Computed values

formula, space group, functional, heat of formation [eV/atom]
Au1 Li1 O4 Sr2, "P4/mmm, No. 123", r2SCAN meta-GGA, -2.12
Ti2TaAl3, Pmmm, MACE-MPA-0 (machine-learned potential), -0.36
Sn3VS7Te, P3m1, r2SCAN+D3(BJ), -0.64
Pt2 Si2 Zn1, "C2/m, No. 12", AM05, -0.54